[r2SCAN meta-GGA] Ru [P63/mmc], Ag on Ru's site at the coherent twin boundary on (10-11): q_Bader(Ag), tighter site in the fault plane = -0.16 e, distance from Ag to its nearest atom, on the tighter site in the fault plane = 2.604 Å, Bader charge on Ag in the bulk-like region far from the fault = -0.12 e, nearest-neighbor distance of Ag far from the fault = 2.699 Å, relaxation volume far from the fault = 3.1 Å3
[a mean-field microkinetic model on r²SCAN+rVV10//rev-vdW-DF2 (worse than guessing on published processes)] TiSi₂ thermal ALD with sequential TiCl₄ and SiH₃N(CH₃)₂ pulses on Si-terminated C54-type TiSi₂(111), doses: 10 Pa for 2 s then 100 Pa for 10 s, with 5 s purges (remark: this model missed its lab check; some by-products' volatility is assumed; saturation is unsure, as dense layers rebuild the surface; no growth of TiSi2, with solid SiC favoured; that may be false, as this functional puts deposition too far uphill; not yet steady): net Si deposition per ALD cycle at 100 °C = 0.00 atoms/nm², net Ti deposition per ALD cycle at 100 °C = 0.00 atoms/nm²
[r²SCAN+rVV10] adsorbed AlCl₃ on an unsupported WSe₂ monolayer, adsorbed without dissociation, 0.66/nm²: adsorbate charge state from Bader charge analysis (net charge, electron gain negative) = -0.03 e, ΔE_vac on adsorption = 0.65 eV
[r²SCAN on r²SCAN+rVV10 geometries] bare Cu(111), surface Cu atom (bonded to 9 Cu, and to Mg of the adsorbate; level with the adsorbate-free surface's top heavy atom; one of 4 alike) beside intact adsorbed MgCp2, coverage 1.14 per nm² (remark: partly dissociated, with a bond stretched by over 18%; at best metastable, as a reacted form is lower): ground-state Bader charge of Cu = -0.08 e, Bader charge of Cu with the core hole (hole charge included) = 0.40 e, range of initial-state Cu 2p3/2 core-level shifts among like atoms (max − min) = 0.31 eV
[r²SCAN+rVV10] antipolar o-Hf₀.₅Zr₀.₅O₂ (Pbca) with 12.5% Yb cation substitution compensated by 3.12% vacancies on the O sublattice, unstressed, disorder represented by a single Hf₁₄Zr₁₄Yb₄O₆₂ quasirandom cell (remark: not checked against measurements): shortest cell edge in the pseudocubic setting = 5.052 Å, length of the middle pseudocubic axis = 5.116 Å, length of the longest pseudocubic cell edge = 5.249 Å
[DD-RSH-CAM] MgO [Fm-3m], interstitial Cr: d_min(Cr–O), q = +2 = 1.96 Å, d_min(Cr–O), q = +1 = 1.91 Å, d_min(Cr–O), q = 0 = 1.88 Å
[r²SCAN ΔSCF on r²SCAN+rVV10 geometries] OH-terminated amorphous InGaZnO₄ (6.9 OH nm⁻²), surface Ga atom (bonded to 3 O, and to N of the adsorbate; 1.0 Å below the adsorbate-free surface's top heavy atom) beside reacted Ta(NMe2)5 (turned into C10H31N5Ta (with H from the slab, on Ga and O)), areal coverage of 0.86 per square nanometer (remark: its lab check passed, but had no case like this; one small patch, and a learned potential made the glass; the surface is metastable, as it has a lower form; other products may be lower): E_B(Ga 2p3/2) − E_B(substrate Ga 2p3/2) = 0.32 eV, initial-state contribution to the Ga 2p3/2 core-level shift relative to the substrate peak = 0.20 eV, final-state (screening) contribution to the Ga 2p3/2 binding energy shift from the substrate line = 0.12 eV
[r²SCAN ΔSCF on r²SCAN+rVV10 geometries] hydroxylated (1̄11) surface of monoclinic HfO₂ with 2.3 terminal and 2.3 bridging OH groups per nm², C atom (bonded to 3 H and O) of intact adsorbed Hf(MeCp)2Me(OMe), areal coverage of 0.76 per square nanometer (remark: its lab check passed, but had no case like this): BE(C 1s) relative to E_vac of the surface prior to adsorption (single-line experimental calibration) = 291.15 eV
[GGA-PBEsol] P42/nmc tetragonal HfO₂, Mg on 6.25% of cation sites, compensating O vacancies on 3.12% of O sites, unstressed, disorder represented by a single Hf₃₀Mg₂O₆₂ quasirandom cell (remark: the same calculation in r2SCAN+rVV10 missed its lab check; the tetragonal cell is distorted, and is tetragonal only on average): ⟨ε^S⟩, static relative permittivity = 38.9, minimum principal value of the static relative permittivity tensor at fixed strain = 20.4, second-largest principal static permittivity at constant strain = 32.7, greatest principal value of the static relative permittivity tensor at zero strain change = 63.7
[ωB97X-D3(BJ)] gaseous FeF2(CO)3⁺, sextet, cation of: tricarbonyldifluoroiron (remark: a ground state's spin is unsure): Hirshfeld spin per CO = 0.07
[r²SCAN+rVV10 on rescaled rev-vdW-DF2 geometries] substitutional F at the Si site 0.7 Å below the Si/Ti-terminated TiSi(210) surface, axes b < c < a, F relaxes off the site (remark: the same calculation in rev-vdW-DF2 missed its lab check on pure metals): F_Si defect formation energy with chemical potentials fixed by gas-phase HF minus ½ H₂ for F and the elemental solid for Si = 0.45 eV, segregation energy E_seg with respect to the same type of site at a depth of 5.0 Å (negative if this site is favoured) = -0.93 eV
[B3LYP-D4/C-PCM] first transition state in the aqueous cleavage of the Si-Si bond of SiH2(OH)-Si(SiH3)2GeH3 (a cluster model of SiGe) by F⁻, 3 further explicit waters, etchant at 1 mol/L, associative path; at this point: Si-F forms: Si–Si distance to the leaving group = 2.350 Å, magnitude of the imaginary wavenumber = 97 1/cm, r(Si–F, forming) = 2.133 Å, attack angle relative to the bond to the leaving group = 83 deg
[harmonic transition-state theory on RPBE//rev-vdW-DF2] dissociation of adsorbed SiH₂Cl into adsorbed SiHCl and H on the Co/Si-terminated CoSi(100) surface: log10 of the forward rate constant in s⁻¹ at 200 °C = 11.2, log10 of the forward rate constant in s⁻¹ at 300 °C = 11.6, log10 of the forward rate constant in s⁻¹ at 400 °C = 12.0
[ωB97M-V//ωB97X-D3(BJ)] the gas-phase dissociation TiCl(OH)⁺ → Ti(OH) + Cl⁺ (remark: not checked against measurements; a ground state's spin is unsure): ΔE_diss(0 K) = 10.76 eV
[B3LYP-D4/C-PCM] second intermediate in the aqueous cleavage of the Si-O bond of SiF3-OSi(NH2)3 (a cluster model of silicon oxynitride) by water, 3 further explicit waters, in pure water, associative path; at this point: adduct: interatomic distance r(Si-O) for the bond to the departing group = 1.651 Å
[RPBE on r²SCAN geometries] hexagonal VN [P6̄m2], ruthenium diffusion by exchange with a vacancy, substituting for V, as a complex with a vacant V site (remark: not checked against measurements; activation energies built on it missed their lab check): migration energy along [001] = 2.72 eV, upper bound on the migration barrier for three-dimensional diffusion = 3.18 eV, highest transition-state energy among the impurity hops, referenced to the ground-state impurity–vacancy complex = 1.19 eV
[HISS] V_N–H complex near the Si(001)/Si₃N₄ interface, depth in Si = 0.1 Å, relative to interface 1 (remark: one site in one model; not checked against measurements): binding energy E_b with respect to a free H atom (E_F at the Si VBM, E_b > 0 if bound) = 3.12 eV
[rev-vdW-DF2] trimethylaluminum (TMA) adsorbed on clean Ag(111), adsorbed without dissociation, 0.87/nm² (remark: the same calculation in r2SCAN+rVV10 missed its lab check; counts from the monomer, though the vapour can be largely dimers): adsorbate binding energy E_b (more negative = stronger binding) = -0.63 eV
[RPBE on rescaled r²SCAN geometries] hexagonal TiB₂ [P6/mmm], bound O–vacancy pair, with the vacancy on the Ti site,, oxygen absorbed from gaseous O₂ at a site bordered by 2 B, counting the cost of creating the vacancy by moving one Ti to its elemental phase (remark: not checked against measurements): solution energy without ZPE correction = 5.69 eV, solution energy with zero-point vibrational energy (ZPVE) evaluated at the r2SCAN level = 5.75 eV
[PBEsol at r²SCAN's lattice] 4H-SiC, complex formed by interstitial nitrogen and interstitial nitrogen, 4H polytype, charge -2, Cs symmetry, local vibrational mode: the highest of 6 found about its light atoms (remark: further local modes may be missing): harmonic frequency = 1229 1/cm
[PBE0-D3(BJ)/SMD//B3LYP-D4 with no outer waters] the aqueous conversion of [Cd(C2H4O7P2)(H2O)4]²⁻ (distorted octahedral, singlet, ligand bound by 2 phosphoryl O, protonated at alcohol O) to [Cd(C2H5O7P2)(OH)(H2O)2]²⁻ (trigonal bipyramidal, singlet, ligand bound by 2 phosphoryl O, protonated at alcohol O and phosphoryl O), balanced by liquid water; ligand, in any protonation state: 1-hydroxyethane-1,1-diphosphonate (remark: not checked against measurements): standard free energy change ΔG° at 25 °C = -3.7 kJ/mol
[LAK] B2 ScIr [Pm3̄m], crystal structure from r2SCAN: ρ₀λ product (constant mean free path approximation) = 37.7 ×10⁻¹⁶ Ω m²
[PBE0-D3(BJ)//ωB97X-D3(BJ)] PF₃⁺ + Ru(CO)₄ + 2e⁻ fragmentation channel of gas-phase Ru(CO)₄(PF₃) under electron impact (remark: not checked against measurements): thermodynamic threshold (T = 0 K) = 12.69 eV
[ωB97M-V//ωB97X-D3(BJ)] gaseous MgClBr, name: bromochloromagnesium: IE_v = 10.90 eV
[HSE06 hybrid DFT] V_O with added N near the a-HfO₂/a-In₂O₃ interface, 0.0 Å deep in a-HfO₂, measured from interface 1 (remark: one site in one model): total spin moment in charge state +1 = 0.00 μ_B, nearest-neighbour distance of the N atom (N–O), q = +1 = 1.478 Å, q_IAO(N), charge state +1 = -0.58 e
[DFT-LDA] wurtzite Al0.67Sc0.33N with Mg on 4.17% of the cation sites and O on 4.17% of the anion sites, stress-free, one quasi-random Al30Sc16Mg2N46O2 cell, uniform polarization reversal through the layered hexagonal structure (remark: not checked against measurements): polarisation switching barrier = 37.1 meV per formula unit, E_reversed − E_initial (dopants fixed in place) = 6.2 meV per formula unit
[transition-state theory on r²SCAN+rVV10] amorphous SiO₂ surface with an OH density of 4.1 nm⁻², reaction [C5H9O2]* + Hf(NMe2)4 → NMe2* + [C5H9O2]Hf(NMe2)3 (Hf(NMe2)4 = tetrakis(dimethylamido)hafnium) at a full inhibitor layer of pivalic acid (bound by tBuCOOH + OH* → C5H9O2* + H2O; 2.8 per nm²), 1.45 nm² surface unit cell, gas-phase pressure of 10 Pa (remark: not checked against measurements; an unconfirmed saddle; one patch of a glass that a learned potential made; the slab has a lower form; with estimated vibrations): log10 of the pre-exponential factor for the reaction from the adsorbed state in s⁻¹ at 250 °C = 7.8, log10 of the forward rate constant from the adsorbed state (s⁻¹) at 250 °C = -8.0
[HSE06 on r²SCAN geometries] single interstitial Cu atom in a-La₂O₃, E_F = E_g/2 above the VBM (remark: not checked against measurements; a learned potential made the glass): minimum-energy charge state q = 1 e
[optB88-vdW//rev-vdW-DF2] decomposition of adsorbed CH₃CH to adsorbed CH₃ and adsorbed CH on the Mo(321) surface (remark: the same calculation in rev-vdW-DF2 missed its lab check): activation energy from the adsorbed reactant = 0.82 eV
[r²SCAN-D4//ωB97X-D3(BJ)] gas-phase electron-impact dissociative ionization e + MnO₃Cl → MnO₂Cl⁺ + O + 2e (remark: not checked against measurements; the double hybrid and the other functionals disagree): thermodynamic threshold (T = 0 K) = 14.57 eV
[rev-vdW-DF2] AlHF₂/W(110) adsorption system (remark: this method missed its lab check on binding energies): harmonic ΔG_ads at 200 °C, 10 Pa = -1.22 eV, harmonic ΔG_ads at 300 °C, 10 Pa = -0.96 eV, harmonic ΔG_ads at 400 °C, 10 Pa = -0.71 eV
[PBE0-D3(BJ)//ωB97X-D3(BJ)] the gas-phase reaction Hf(CH3O)3Cp + HOSiH2OSiH2OH → Hf(OSiH2OSiH2OH)(CH3O)2Cp + CH3OH, second reactant: a molecular model of a pair of neighbouring silanols; surface modeled: silica (remark: not checked against measurements; the new group bends back onto the metal, which a surface may not allow): heat of reaction ΔH at 298 K = -41.9 kJ/mol